We ran PBEsol on Cl randomly substituted for Cu in copper (space group Fm-3m) (2.9 for every 100 atomic sites of the perfect crystal) and found that its atomic RMSD from ideal lattice sites is 0.09 Å and its largest principal strain against the perfect crystal at equal volume (in any cell, uncertain by up to 2 points) is 0.8 %.
We ran PBEsol on randomly placed Ge atoms on Si sites in WSi2 (space group I4/mmm) (5.8 per 100 lattice sites, or 9% of the Si sites) and found that its atomic RMSD from ideal lattice sites is 0.02 Å and its largest principal strain against the perfect crystal at equal volume (in any cell, uncertain by up to 2 points) is 0.1 %.
We ran PBEsol on disorder due to antisite defects in Al8Mo3 intermetallic (space group C2/m) (degree of long-range order η = 0.01, 1 for perfect order, 0 for a random alloy) (remark: a cell changed shape, which a film might not allow) and found that its atomic RMSD from ideal lattice sites is 0.19 Å and its largest principal strain against the perfect crystal at equal volume (in any cell, uncertain by up to 2 points) is 7.6 %.
When randomly placed Si atoms on Pd sites in Pd2Si (space group P-62m) (12.2 per 100 lattice sites, or 18% of the Pd sites) is calculated with PBEsol (remark: part may come from the host's own distortion; the lattice partly rebuilt itself on relaxing; a cell changed shape, which a film might not allow), the atomic RMSD from ideal lattice sites is 0.57 Å and the largest principal strain against the perfect crystal at equal volume (in any cell, uncertain by up to 2 points) is 4.0 %.
We ran PBEsol on randomly placed N vacancies in W2N (space group I41/amd) (12.0 per 100 lattice sites, or 36% of the N sites) and found that its atomic RMSD from ideal lattice sites is 0.11 Å and its largest principal strain against the perfect crystal at equal volume (in any cell, uncertain by up to 2 points) is 1.3 %.
We ran PBEsol on Al randomly substituted for Rh in rhodium metal (space group Fm-3m) (5.8 for every 100 atomic sites of the perfect crystal) and found that its atomic RMSD from ideal lattice sites is 0.02 Å and its largest principal strain against the perfect crystal at equal volume (in any cell, uncertain by up to 2 points) is 0.1 %.
We ran PBEsol on a random distribution of aluminum vacancies in PdAl intermetallic (space group P213) (Al-site fraction 12%, overall site fraction 6.2/100) and found that its atomic RMSD from ideal lattice sites is 0.05 Å and its largest principal strain against the perfect crystal at equal volume (in any cell, uncertain by up to 2 points) is 0.3 %.
When randomly placed Zr atoms on Si sites in ZrSi2 (space group Cmcm) (5.9 per 100 lattice sites, or 9% of the Si sites) is calculated with PBEsol (remark: the lattice partly rebuilt itself on relaxing), the atomic RMSD from ideal lattice sites is 0.31 Å and the largest principal strain against the perfect crystal at equal volume (in any cell, uncertain by up to 2 points) is 2.8 %.
We ran PBEsol on randomly placed Si atoms on V sites in V3Si (space group Pm-3n) (6.2 per 100 lattice sites, or 8% of the V sites) and found that its atomic RMSD from ideal lattice sites is 0.07 Å and its largest principal strain against the perfect crystal at equal volume (in any cell, uncertain by up to 2 points) is 0.4 %.
We ran PBEsol on randomly placed interstitial C atoms in Ru (space group P63/mmc) (6.2 per 100 lattice sites) and found that its atomic RMSD from ideal lattice sites is 0.08 Å, its largest principal strain against the perfect crystal at equal volume (in any cell, uncertain by up to 2 points) is 0.2 % and its average number of Ru neighbors per interstitial atom is 6.
When hydrogen atoms inserted at random interstitial positions in iridium (space group Fm-3m) (12.0 for every 100 atomic sites of the perfect crystal) is calculated with PBEsol, the atomic RMSD from ideal lattice sites is 0.04 Å, the largest principal strain against the perfect crystal at equal volume (in any cell, uncertain by up to 2 points) is 0.1 % and the average number of Ir neighbors per interstitial atom is 6.
When Si randomly substituted for Sc in scandium monosilicide (space group Cmcm) (Sc-site fraction 12%, overall site fraction 6.2/100) is calculated with PBEsol (remark: many defects may have changed form on relaxing), the atomic RMSD from ideal lattice sites is 0.24 Å and the largest principal strain against the perfect crystal at equal volume (in any cell, uncertain by up to 2 points) is 1.5 %.
We ran PBEsol on Ni randomly substituted for Si in dinickel silicide (space group Pnma) (Si-site fraction 36%, overall site fraction 12.0/100) (remark: a cell changed shape, which a film might not allow) and found that its atomic RMSD from ideal lattice sites is 0.30 Å and its largest principal strain against the perfect crystal at equal volume (in any cell, uncertain by up to 2 points) is 3.8 %.
We ran PBEsol on nitrogen atoms inserted at random interstitial positions in tantalum metal (space group Im-3m) (6.0 for every 100 atomic sites of the perfect crystal) and found that its atomic RMSD from ideal lattice sites is 0.16 Å, its largest principal strain against the perfect crystal at equal volume (in any cell, uncertain by up to 2 points) is 0.9 % and its average number of Ta neighbors per interstitial atom is 6.
When randomly placed Si atoms on Ti sites in TiSi2 (space group Cmcm) (3.0 per 100 lattice sites, or 9% of the Ti sites) is calculated with PBEsol (remark: many defects may have changed form on relaxing), the atomic RMSD from ideal lattice sites is 0.13 Å and the largest principal strain against the perfect crystal at equal volume (in any cell, uncertain by up to 2 points) is 0.6 %.
We ran PBEsol on disorder due to antisite defects in nickel monosilicide (space group Pnma) (degree of long-range order η = 0.75, 1 for perfect order, 0 for a random alloy) (remark: the lattice partly rebuilt itself on relaxing; a cell changed shape, which a film might not allow; not fully relaxed) and found that its atomic RMSD from ideal lattice sites is 0.48 Å and its largest principal strain against the perfect crystal at equal volume (in any cell, uncertain by up to 2 points) is 10.2 %.
We ran PBEsol on antisite disorder in Ni2Al3 (space group P-3m1) (long-range order parameter 0.00, where 1 is ordered and 0 random) (remark: the lattice partly rebuilt itself on relaxing; a cell changed shape, which a film might not allow) and found that its atomic RMSD from ideal lattice sites is 1.17 Å and its largest principal strain against the perfect crystal at equal volume (in any cell, uncertain by up to 2 points) is 3.9 %.
We ran PBEsol on H randomly substituted for N in ditantalum nitride (space group P-3m1) (N-site fraction 9%, overall site fraction 3.0/100) and found that its atomic RMSD from ideal lattice sites is 0.02 Å and its largest principal strain against the perfect crystal at equal volume (in any cell, uncertain by up to 2 points) is 0.8 %.
When randomly placed Cu atoms on Al sites in Cu3Al (space group Pmmn) (6.2 per 100 lattice sites, or 25% of the Al sites) is calculated with PBEsol, the atomic RMSD from ideal lattice sites is 0.02 Å and the largest principal strain against the perfect crystal at equal volume (in any cell, uncertain by up to 2 points) is 0.4 %.
When randomly placed Rh atoms on Al sites in RhAl (space group Pm-3m) (2.8 per 100 lattice sites, or 6% of the Al sites) is calculated with PBEsol, the atomic RMSD from ideal lattice sites is 0.05 Å and the largest principal strain against the perfect crystal at equal volume (in any cell, uncertain by up to 2 points) is 0.4 %.
When O randomly substituted for C in tantalum monocarbide (space group Fm-3m) (C-site fraction 24%, overall site fraction 12.0/100) is calculated with PBEsol, the atomic RMSD from ideal lattice sites is 0.16 Å and the largest principal strain against the perfect crystal at equal volume (in any cell, uncertain by up to 2 points) is 0.5 %.
When a random distribution of nickel vacancies in nickel disilicide (space group Fm-3m) (Ni-site fraction 9%, overall site fraction 2.9/100) is calculated with PBEsol, the atomic RMSD from ideal lattice sites is 0.06 Å and the largest principal strain against the perfect crystal at equal volume (in any cell, uncertain by up to 2 points) is 0.4 %.
When nitrogen atoms inserted at random interstitial positions in IrAl intermetallic (space group Pm-3m) (c = 6.1/100 per lattice site, initialized at the position found in a DFT site search) is calculated with PBEsol (remark: the interstitials may not be on their most stable site; many interstitials left their starting site; a cell changed shape, which a film might not allow; not fully relaxed), the atomic RMSD from ideal lattice sites is 0.19 Å, the largest principal strain against the perfect crystal at equal volume (in any cell, uncertain by up to 2 points) is 3.7 %, the average number of Al neighbors per interstitial atom is 2.8 and the average number of Ir neighbors per interstitial atom is 2.2.
We ran PBEsol on disorder due to antisite defects in diplatinum silicide (space group I4/mmm) (degree of long-range order η = 0.75, 1 for perfect order, 0 for a random alloy) (remark: even the perfect host changes shape in PBEsol, so it may not keep this structure; the lattice partly rebuilt itself on relaxing; a cell changed shape, which a film might not allow) and found that its atomic RMSD from ideal lattice sites is 0.65 Å and its largest principal strain against the perfect crystal at equal volume (in any cell, uncertain by up to 2 points) is 8.0 %.